Formula, System, Theory, Remark, Isotropic ¹¹⁵In hyperfine coupling a [MHz], Axial ¹¹⁵In hyperfine coupling b (A∥ = a + 2b) [MHz]
cubic indium oxide, "arsenic substituting for oxygen (As_O), charge +2, spin 1/2, about C1 symmetry, nucleus: In with 5 O at 2.09 to 2.24 Å and 1 As at 2.76 Å, 2.76 Å from the atom with the most spin", DD-PBE0 on HSE06 geometries, this charge is never the stable one; the isotropic part lacks core polarization, -9.26, 19.4